DFT results

* pristine Co(0001), O atom (bonded to Mo, and to 3 Co of the surface) of intact adsorbed MoOCl4, surface coverage 1.19 nm⁻²: r²SCAN on r²SCAN+rVV10 geometries (remark: at best metastable, as a reacted form is lower) ground-state partial charge on O from Bader analysis -1.04 e, atoms-in-molecules (AIM) charge on O with the core vacancy present and its charge counted -0.73 e, change in adsorbate Bader electron population from the ground state to the core-hole state (overestimates electron transfer) 0.79
* α-Al$_{2}$O$_{3}$, F-on-O substitution next to a Hf-on-Al substitution (FO–HfAl), charge 0, atom: O with 2 Al at 1.77 to 1.79 Å and 1 Hf at 2.05 Å, 2.0 Å from the defect: r²SCAN ground-state q$_{Bader}$(O) -1.56 e, shift in the QTAIM atomic charge of O from its value in the defect-free crystal 0.11 e
* hydroxylated bixbyite In$_{2}$O$_{3}$(111) surface with 3.4 bridging OH groups per nm², O atom (in CHO2; bonded to C, and to In of the surface; accepting an H bond from O; one of 2 alike) of reacted HCOOH (split into CHO2 (on In) and H (on O)), surface coverage 0.56 nm⁻²: r²SCAN on r²SCAN+rVV10 geometries (remark: other products may be lower) ground-state partial charge on O from Bader analysis -1.28 e, atoms-in-molecules (AIM) charge on O with the core vacancy present and its charge counted -0.74 e, change in adsorbate Bader electron population from the ground state to the core-hole state (overestimates electron transfer) 0.21, range of initial-state O 1s core-level shifts among like atoms (max − min) 0.07 eV
* β-Ga2O3 in C2/m, Li on Ga's site next to Ti on Ga's site, charge -1, on the Ga site with 6 O at 1.94 to 2.07 Å: r²SCAN net atomic charge from Bader analysis for one O atom 1.3 Å from the center of the defect -1.18 e, net atomic charge from Bader analysis for one O atom 1.5 Å from the center of the defect -1.27 e, net atomic charge from Bader analysis for one O atom 2.4 Å from the center of the defect -1.30 e, q$_{Bader}$(O) averaged over 2 atoms 2.5 Å from the defect center -1.29 e, net atomic charge from Bader analysis for one O atom 2.6 Å from the center of the defect -1.31 e, net atomic charge from Bader analysis for one Ga atom 2.7 Å from the center of the defect 2.00 e
* α-cristobalite SiO2(101) with 4.9 single silanols per nm², O atom (in C3H11AlNO3; bonded to O and Al; accepting an H bond from O) of the adsorbed product of the step O-AlH2(NMe3)* + O3 → O-AlH(NMe3)(OOOH)* (earlier: AlH3(NMe3) binds at O-H and loses H as H2), coverage 0.61 per nm²: r²SCAN on r²SCAN+rVV10 geometries (remark: the product may have lower forms; less sure, as electrons probably drifted into a level that the hole pulls down) atoms-in-molecules (AIM) charge on O with the core vacancy present and its charge counted -0.41 e, change in adsorbate Bader electron population from the ground state to the core-hole state (overestimates electron transfer) 0.12
* fluorine-terminated m-HfO$_{2}$(001) with a bridging F density of 7.6 nm⁻², surface O atom (bonded to H and 2 Hf; 0.2 Å below the adsorbate-free surface's top heavy atom) beside reacted HCl (split into Cl (on Hf) and H (on O)), surface coverage 0.95 nm⁻²: r²SCAN on r²SCAN+rVV10 geometries (remark: one of several forms of this termination; the surface is metastable, as it has a lower form; other products may be lower) ground-state partial charge on O from Bader analysis -1.32 e, atoms-in-molecules (AIM) charge on O with the core vacancy present and its charge counted -0.98 e
* tetragonal SrTiO3 in I4/mcm, vanadium (V, which isn't a vacancy) on Ti's site, charge +1: r²SCAN net atomic charge from Bader analysis for one O atom 4.4 Å from the center of the defect -1.29 e
* ordered Hf$_{0.5}$Zr$_{0.5}$O$_{2}$ in Pc, monoclinic, La-on-Zr substitution next to a missing O atom (LaZr–VO), -1 charge state, polar o-phase, Hf and Zr ordered on alternate (001) planes, O site with O–Zr = 2.04–2.16 Å (×2) and O–Hf = 2.13 Å (×1): r²SCAN (remark: the vacancy's electrons may be shared out unevenly) net atomic charge from Bader analysis for one O atom 2.4 Å from the center of the defect -1.31 e, q$_{Bader}$(O) averaged over 2 atoms 2.6 Å from the defect center -1.35 e, net atomic charge from Bader analysis for one O atom 2.7 Å from the center of the defect -1.31 e, net atomic charge from Bader analysis for one Zr atom 2.8 Å from the center of the defect 2.20 e, net atomic charge from Bader analysis for one Hf atom 2.8 Å from the center of the defect 2.15 e, q$_{Bader}$(O) averaged over 2 atoms 2.9 Å from the defect center -1.34 e
* clean (101) face of TiO$_{2}$ in the anatase structure, O atom (bonded to H and O; donating an H bond to O) of intact adsorbed H2O2, surface coverage 0.86 nm⁻²: r²SCAN on r²SCAN+rVV10 geometries ground-state partial charge on O from Bader analysis -0.58 e
* bare MgO(100), surface O atom (bonded to Mg, and to C of the adsorbate; 2.2 Å above the adsorbate-free surface's top heavy atom) beside reacted hexafluorobutadiene (split into C4F5 (on Mg and O) and F (on Mg)), coverage 0.71 per nm²: r²SCAN on r²SCAN+rVV10 geometries (remark: other products may be lower) ground-state partial charge on O from Bader analysis -1.29 e, atoms-in-molecules (AIM) charge on O with the core vacancy present and its charge counted -0.73 e
* bare hexagonal La2O3(0001), surface O atom (bonded to 2 La, and to C of the adsorbate; 1.6 Å above the adsorbate-free surface's top heavy atom) beside reacted hexafluorobutadiene (split into 3 × F (on La) and C4F3 (on La and O)), coverage 0.83 per nm²: r²SCAN on r²SCAN+rVV10 geometries (remark: other products may be lower; a little less sure, as it converged slowly) atoms-in-molecules (AIM) charge on O with the core vacancy present and its charge counted -0.73 e
* monoclinic ZrO$_{2}$, Ge-on-Zr substitution next to a Hf-on-Zr substitution (GeZr–HfZr), q = -2: r²SCAN net atomic charge from Bader analysis for one O atom 3.5 Å from the center of the defect -1.33 e, net atomic charge from Bader analysis for one Zr atom 3.7 Å from the center of the defect 2.65 e, net atomic charge from Bader analysis for one O atom 3.7 Å from the center of the defect -1.37 e, net atomic charge from Bader analysis for one O atom 3.8 Å from the center of the defect -1.31 e, net atomic charge from Bader analysis for one Zr atom 4.2 Å from the center of the defect 2.67 e, net atomic charge from Bader analysis for one O atom 4.2 Å from the center of the defect -1.32 e
* bare, unpassivated (10$\bar{1}$0) GaN, O atom (bonded to O, and to N of the surface) of intact adsorbed O3, surface coverage 1.01 nm⁻²: r²SCAN on r²SCAN+rVV10 geometries (remark: at best metastable, as a reacted form is lower; less sure, as electrons probably drifted into a level that the hole pulls down) atoms-in-molecules (AIM) charge on O with the core vacancy present and its charge counted -0.17 e, change in adsorbate Bader electron population from the ground state to the core-hole state (overestimates electron transfer) 0.54
* bromellite (BeO), F-on-O substitution next to a Li-on-Be substitution (FO–LiBe), charge 0, atom: O with 3 Be at 1.58 to 1.59 Å and 1 Li at 1.79 Å, 1.8 Å from the defect: r²SCAN ground-state q$_{Bader}$(O) -1.69 e, shift in the QTAIM atomic charge of O from its value in the defect-free crystal 0.03 e
* Ti$_{3}$AlC(001)/amorphous HfO$_{2}$/Ti$_{3}$AlC(001), O atom (bonded to 4 Hf at 2.04 to 2.56 Å; 3.2 Å from the defect's centre; 4.5 Å into the amorphous HfO2 from the electrode's outer plane) at F on O's site (1.8 Å into the amorphous HfO2 from the electrode's outer plane) in a stack: r²SCAN (remark: one small model of the interface; the stack's own moments are left out) Bader partial charge q of oxygen (ground state) -1.34 e, screening charge (electrons gained) on the core-hole atom in bands within roughly 1 eV of E$_{F}$ 0.00
* bare, unpassivated (110) In$_{0.5}$Ga$_{0.5}$As, O atom (bonded to 2 H, and to Ga of the surface) of intact adsorbed H2O, surface coverage 0.69 nm⁻²: r²SCAN on r²SCAN+rVV10 geometries (remark: the alloy is an ordered stand-in) ground-state partial charge on O from Bader analysis -1.34 e, atoms-in-molecules (AIM) charge on O with the core vacancy present and its charge counted -1.09 e, change in adsorbate Bader electron population from the ground state to the core-hole state (overestimates electron transfer) 0.36
* Si$_{0.5}$Ge$_{0.5}$(100)-(2×1) with the dangling bond of every dimer atom saturated by one Cl, O atom (in Cl2MoO2; bonded to Mo, and to Si of the surface) of reacted MoO2Cl2 (turned into Cl3MoO2 (with Cl from the slab, on Si)), surface coverage 0.82 nm⁻²: r²SCAN on r²SCAN+rVV10 geometries (remark: one random arrangement of the alloy; other products may be lower; less sure, as electrons probably drifted into a level that the hole pulls down) atoms-in-molecules (AIM) charge on O with the core vacancy present and its charge counted -0.84 e, change in adsorbate Bader electron population from the ground state to the core-hole state (overestimates electron transfer) 0.34
* hexagonal GeO$_{2}$, F-on-O substitution next to a missing O atom (FO–VO), charge +1, atom: O with 3 Ge at 1.85 to 2.04 Å, 2.0 Å from the defect: r²SCAN ground-state q$_{Bader}$(O) -1.28 e, shift in the QTAIM atomic charge of O from its value in the defect-free crystal -0.02 e
* CdS in P63mc, O on S's site at the I2 stacking fault on (0001), charge 0: r²SCAN Bader charge of O at the site nearest the fault plane -1.20 e, distance between oxygen and its closest atom, for O on the site nearest the fault plane 2.25 Å, Q$_{Bader}$(O), far from the fault -1.21 e, distance between O and its closest neighboring atom, far from the fault 2.249 Å, relaxation volume far from the fault -22.8 Å³
* pristine Pd(111), O atom (bonded to Mo) of intact adsorbed MoO2Cl2, surface coverage 0.95 nm⁻²: r²SCAN on r²SCAN+rVV10 geometries (remark: at best metastable, as a reacted form is lower) ground-state partial charge on O from Bader analysis -0.76 e, atoms-in-molecules (AIM) charge on O with the core vacancy present and its charge counted -0.58 e, change in adsorbate Bader electron population from the ground state to the core-hole state (overestimates electron transfer) 0.91
* cubic Y$_{2}$O$_{3}$, F-on-O substitution next to a Si-on-Y substitution (FO–SiY), charge state +2, at the Y site coordinated by 6 O at 2.25–2.33 Å: r²SCAN net atomic charge from Bader analysis for one O atom 1.8 Å from the center of the defect -1.59 e, q$_{Bader}$(O) averaged over 2 atoms 1.9 Å from the defect center -1.58 e, net atomic charge from Bader analysis for one Y atom 2.6 Å from the center of the defect 2.22 e, q$_{Bader}$(Y) averaged over 2 atoms 2.7 Å from the defect center 2.21 e, net atomic charge from Bader analysis for one O atom 3.2 Å from the center of the defect -1.59 e, net atomic charge from Bader analysis for one O atom 3.4 Å from the center of the defect -1.46 e
* rhombohedral perovskite LaAlO$_{3}$, Mg-on-Al substitution next to the H interstitial ($\mathrm{Mg_{Al}}$–$\mathrm{H_{i}}$), q = 0: r²SCAN net atomic charge from Bader analysis for one O atom 3.7 Å from the center of the defect -1.56 e, net atomic charge from Bader analysis for one La atom 3.9 Å from the center of the defect 2.14 e, net atomic charge from Bader analysis for one La atom 4.0 Å from the center of the defect 2.14 e, net atomic charge from Bader analysis for one Al atom 4.2 Å from the center of the defect 2.51 e, net atomic charge from Bader analysis for one Al atom 4.6 Å from the center of the defect 2.51 e
* ZrN in Fm-3m, interstitial O, most stable site, O next to 4 Zr and 4 N: r²SCAN q$_{Bader}$(O) -1.26 e, volume of the O atom's Bader basin 7.7 Å³
* amorphous InGaZnO$_{4}$ surface with OH at an areal density of 6.9 nm⁻², surface O atom (bonded to 2 Ga; 1.0 Å below the adsorbate-free surface's top heavy atom) beside the adsorbed product of the step O-H* + O-Ta(NMe2)4* → (O)2Ta(NMe2)3* + HNMe2 (earlier: Ta(NMe2)5 binds at O-H and loses NMe2 as HNMe2), surface coverage 0.86 nm⁻²: r²SCAN on r²SCAN+rVV10 geometries (remark: one small patch, and a learned potential made the glass; the surface is metastable, as it has a lower form; the product may have lower forms) ground-state partial charge on O from Bader analysis -1.23 e, atoms-in-molecules (AIM) charge on O with the core vacancy present and its charge counted -0.74 e